## Sr2Ca2SnS5 (C2), gap: G0W0
the Bethe-Salpeter equation (on r2SCAN's bands) results
separation of the first bright exciton from the lowest singlet: 0.000 meV
separation of the lowest singlet from the first that isn't dark: 0.000 meV